Within PBE+D3(BJ), ZrSnS2Se2 [P2/m] (ε_biax = -1.5% in the (100) plane) is found to have a lattice constant a of 5.985 Å, a lattice constant b of 3.641 Å, a lattice constant c of 6.385 Å, a density of 5.157 g/cm³, a mean distance to the nearest neighbour of 2.607 Å and a shortest distance from Se to its first shell of neighbours of 2.677 Å.
ordered Sn0.5Ge0.5 [R3m] (ε_biax = +1% in the (0001) plane) was studied in DFT-PBEsol, where its lattice constant a equals 4.360 Å, its lattice constant c equals 42.44 Å, its density equals 5.458 g/cm³, its mean distance to the nearest neighbour equals 2.636 Å, its shortest distance from Sn to its first shell of neighbours equals 2.635 Å and its longest distance from Sn to its first shell of neighbours equals 2.764 Å.
Within PBE+D3(BJ), ZrPtS4 [P2/m] is found to have a lattice constant a of 5.632 Å, a lattice constant b of 3.609 Å, a lattice constant c of 5.834 Å, a density of 5.813 g/cm³ and a mean distance to the nearest neighbour of 2.451 Å.
Within DFT-PBE, Ga2Al5P2As5 [R3m] (uniaxial strain ε = -3% along [1-100]) is found to have a lattice constant a of 3.931 Å, a lattice constant c of 69.05 Å, a density of 3.758 g/cm³, a mean distance to the nearest neighbour of 2.421 Å, a shortest distance from Al to its first shell of neighbours of 2.386 Å and a longest distance from Al to its first shell of neighbours of 2.479 Å.
CsYTi2O6 [P4/mmm] was studied in DFT-PBE, where its lattice constant a equals 3.993 Å, its lattice constant c equals 7.808 Å, its density equals 5.518 g/cm³, its mean distance to the nearest neighbour equals 2.118 Å, its shortest distance from O to its first shell of neighbours equals 1.906 Å and its longest distance from O to its first shell of neighbours equals 2.015 Å.
Ag6GeCrS8 [Pm] (-2% biaxial strain in the (010) plane) was studied in DFT-PBEsol, where its lattice constant a equals 6.422 Å, its lattice constant b equals 7.889 Å, its lattice constant c equals 6.587 Å, its density equals 5.117 g/cm³, its mean distance to the nearest neighbour equals 2.269 Å and its shortest distance from S to its first shell of neighbours equals 2.081 Å.
Within DFT-PBEsol, LaAgTa2O7 [I-4m2] (-1% uniaxial strain along [110]) is found to have a lattice constant a of 3.867 Å, a lattice constant c of 21.28 Å, a density of 7.525 g/cm³, a mean distance to the nearest neighbour of 2.030 Å, a shortest distance from Ag to its first shell of neighbours of 2.314 Å and a longest distance from Ag to its first shell of neighbours of 2.314 Å.
Within DFT-PBE, Nd2Fe3MnSi4 [P-4m2] is found to have a lattice constant a of 3.988 Å and a lattice constant c of 10.04 Å.
Within DFT-PBEsol, a sheet of GaSe is found to have a lattice constant a of 3.752 Å, a mean distance to the nearest neighbour of 2.455 Å, a height between the outermost atoms of 4.810 Å, a shortest distance from Ga to its first shell of neighbours of 2.442 Å and a longest distance from Ga to its first shell of neighbours of 2.469 Å.
ordered CsCl0.25Br0.75 [Cmmm] (ε_biax = -0.5% in the (001) plane) was studied in DFT-PBE, where its lattice constant a equals 8.643 Å, its lattice constant b equals 17.28 Å, its lattice constant c equals 4.349 Å, its density equals 4.125 g/cm³, its mean distance to the nearest neighbour equals 3.722 Å and its shortest distance from Cl to its first shell of neighbours equals 3.703 Å.
Within DFT-PBE, Ba2BiNbO6 [P4/mmm] (at 8 gigapascals) is found to have a lattice constant a of 4.243 Å, a lattice constant c of 8.456 Å, a density of 7.335 g/cm³, a mean distance to the nearest neighbour of 2.229 Å, a shortest distance from Nb to its first shell of neighbours of 1.909 Å and a longest distance from Nb to its first shell of neighbours of 2.122 Å.
BaMnAsCl [Cm] was studied in rev-vdW-DF2, where its lattice constant a equals 7.451 Å, its lattice constant b equals 4.398 Å, its lattice constant c equals 7.048 Å, its density equals 4.351 g/cm³, its mean distance to the nearest neighbour equals 2.655 Å and its β of the conventional cell equals 90.32 °.
Ti7NiSi8 [Cm] (at 8 gigapascals) was studied in DFT-PBE, where its lattice constant a equals 9.789 Å, its lattice constant b equals 7.139 Å, its lattice constant c equals 6.403 Å, its density equals 4.590 g/cm³, its mean distance to the nearest neighbour equals 2.431 Å and its shortest distance from Si to its first shell of neighbours equals 2.354 Å.
When AlAsO4 (P3121) is measured, a = 5.022, c = 11.215 Å (α-quartz structure, 173 K, diffraction) and the density is 3.36 g/cm³ (trigonal, 293 K, X-ray density). Within DFT-PBE, quartz-type AlAsO4 is found to have a lattice constant a of 5.137 Å, a lattice constant c of 11.48 Å, a density of 3.150 g/cm³, a mean distance to the nearest neighbour of 1.720 Å, a shortest distance from As to its first shell of neighbours of 1.708 Å and a longest distance from As to its first shell of neighbours of 1.712 Å.
Measurements on FeNi2 (awaruite, Pm-3m) find a density of 8.1 g/cm³ (natural mineral, specific gravity, minor Co, S and SiO2). FeNi2 [I4/mmm] was studied in DFT-PBEsol, where its lattice constant a equals 2.471 Å, its lattice constant c equals 10.44 Å, its density equals 9.022 g/cm³, its mean distance to the nearest neighbour equals 2.463 Å, its shortest distance from Fe to its first shell of neighbours equals 2.463 Å and its longest distance from Fe to its first shell of neighbours equals 2.471 Å.
Within DFT-PBE, a sheet of ZnGeBr6 is found to have a lattice constant a of 6.586 Å, a mean distance to the nearest neighbour of 2.540 Å and a height between the outermost atoms of 2.952 Å.
Within rev-vdW-DF2, Cr2PBr2I [Pmm2] (spin polarization neglected) is found to have a lattice constant a of 3.541 Å, a lattice constant b of 4.831 Å, a lattice constant c of 7.473 Å, a density of 5.478 g/cm³ and a mean distance to the nearest neighbour of 2.453 Å.
Co3Cu [C2/m] was studied in DFT-PBE, where its lattice constant a equals 8.373 Å, its lattice constant b equals 2.502 Å, its lattice constant c equals 4.355 Å, its density equals 8.892 g/cm³, its mean distance to the nearest neighbour equals 2.477 Å and its β of the conventional cell equals 100.3 °.
Within PBE+U, Gd3Al2Sb3P6 [I-43m] is found to have a lattice constant a of 11.40 Å.
Within PBE+U, LiHgFeF6 [P-31c] is found to have a lattice constant a of 5.253 Å and a lattice constant c of 9.939 Å.
As measured, unstrained CaLa2S4 (I-43d) has a density of 4.524 g/cm³. CaLa2S4 [I-42d] (ε_biax = +2% in the (001) plane) was studied in DFT-PBEsol, where its lattice constant a equals 8.718 Å, its lattice constant c equals 8.483 Å, its density equals 4.596 g/cm³, its mean distance to the nearest neighbour equals 2.876 Å, its shortest distance from La to its first shell of neighbours equals 2.868 Å and its longest distance from La to its first shell of neighbours equals 3.170 Å.
TiCoSi [P-62m] (uniaxial strain ε = -3% along [1-100]) was studied in DFT-PBE, where its lattice constant a equals 5.898 Å, its lattice constant c equals 3.754 Å, its density equals 5.837 g/cm³, its mean distance to the nearest neighbour equals 2.388 Å, its shortest distance from Ti to its first shell of neighbours equals 2.554 Å and its longest distance from Ti to its first shell of neighbours equals 3.093 Å.
InGaAl2N4 [P-42m] (ε_biax = +1% in the (001) plane) was studied in DFT-PBEsol, where its lattice constant a equals 4.607 Å, its lattice constant c equals 4.492 Å, its density equals 5.130 g/cm³, its mean distance to the nearest neighbour equals 1.950 Å, its shortest distance from Al to its first shell of neighbours equals 1.918 Å and its longest distance from Al to its first shell of neighbours equals 1.918 Å.
TiSi3C4 [P-4m2] was studied in DFT-PBEsol, where its lattice constant a equals 3.126 Å, its lattice constant c equals 8.978 Å, its density equals 3.409 g/cm³, its mean distance to the nearest neighbour equals 1.906 Å, its shortest distance from Ti to its first shell of neighbours equals 2.010 Å and its longest distance from Ti to its first shell of neighbours equals 2.010 Å.